First-principles data

With DFT-r2SCAN, we obtain for CaPd2Zn3 (Cmcm) a Ca 3d partial density of states at the Fermi level per eV per Ca atom of 0.44, a Pd 4d partial density of states at the Fermi level per eV per Pd atom of 0.14 and a Zn 3d partial density of states at the Fermi level per eV per Zn atom of 0.007.
With DFT-r2SCAN, we obtain for trimanganese silicide (I4/mmm) a Mn 3d partial density of states at the Fermi level per eV per Mn atom of 0.47 and a Si 3p partial density of states at the Fermi level per eV per Si atom of 0.070.
Calculations on LiEu2 (I4/mmm) with DFT-r2SCAN yield a Eu 5d partial density of states at the Fermi level per eV per Eu atom of 0.90 and a Eu 4f partial density of states at the Fermi level per eV per Eu atom of 0.46.
With DFT-r2SCAN, we obtain for LaNiRhSnAs (P4/nmm) an As 4s partial density of states at the Fermi level per eV per As atom of 0.026 and an As 4p partial density of states at the Fermi level per eV per As atom of 0.37.
Calculations on MoMnFe2 (F-43m) with DFT-r2SCAN yield a Mo 4d partial density of states at the Fermi level per eV per Mo atom of 0.82, a Mn 3d partial density of states at the Fermi level per eV per Mn atom of 0.65 and a Fe 3d partial density of states at the Fermi level per eV per Fe atom of 0.45.
With DFT-r2SCAN, we obtain for Zr2Ta4C3P3 (C2/c) a Zr 4d partial density of states at the Fermi level per eV per Zr atom of 0.30, a Ta 5d partial density of states at the Fermi level per eV per Ta atom of 0.41, a C 2p partial density of states at the Fermi level per eV per C atom of 0.053 and a P 3p partial density of states at the Fermi level per eV per P atom of 0.076.
Calculations on VSiP (C2/m) with DFT-r2SCAN yield a V 3d partial density of states at the Fermi level per eV per V atom of 0.47, a Si 3p partial density of states at the Fermi level per eV per Si atom of 0.034 and a P 3p partial density of states at the Fermi level per eV per P atom of 0.031.
With DFT-r2SCAN, we obtain for LuAuSi (P-6m2) a Lu 5d partial density of states at the Fermi level per eV per Lu atom of 0.19, a Lu 4f partial density of states at the Fermi level per eV per Lu atom of 0.001, an Au 5d partial density of states at the Fermi level per eV per Au atom of 0.044 and a Si 3p partial density of states at the Fermi level per eV per Si atom of 0.14.
With DFT-r2SCAN, we obtain for SrAg10Al2 (Fmmm) a Sr 4d partial density of states at the Fermi level per eV per Sr atom of 0.38, an Ag 4d partial density of states at the Fermi level per eV per Ag atom of 0.040 and an Al 3p partial density of states at the Fermi level per eV per Al atom of 0.39.
Calculations on Cr6RuIr5 (Immm) with DFT-r2SCAN yield a Cr 3d partial density of states at the Fermi level per eV per Cr atom of 1.21, a Ru 4d partial density of states at the Fermi level per eV per Ru atom of 1.27 and an Ir 5d partial density of states at the Fermi level per eV per Ir atom of 0.84.
With DFT-r2SCAN, we obtain for Sr3CuAu3 (C2/m) a Sr 4d partial density of states at the Fermi level per eV per Sr atom of 0.64, a Cu 3d partial density of states at the Fermi level per eV per Cu atom of 0.070 and an Au 5d partial density of states at the Fermi level per eV per Au atom of 0.049.
Calculations on YCoB4 (Pbam) with DFT-r2SCAN yield an Y 4d partial density of states at the Fermi level per eV per Y atom of 0.089, a Co 3d partial density of states at the Fermi level per eV per Co atom of 0.17 and a B 2p partial density of states at the Fermi level per eV per B atom of 0.029.